diffusion of the substitutional Sn–V_Al complex along the [1-10]-axis Σ3 (112) symmetric tilt grain boundary of IrAl (CsCl type) / RPBE (remark: not checked against measurements) / defect segregation energy with respect to bulk IrAl (negative = bound): -0.88 eV